{"formula": "amorphous InGaZnO4 of low density (5.24 g/cm³)", "case": "O atom (bonded to 4 In at 2.10 to 2.36 Å), defect-free, quenched sample 2", "xc": "r2SCAN", "remark": "such values missed their lab check; a learned potential made the glass", "C_Q(¹⁷O) [MHz]": 3.12, "η_Q": 0.07}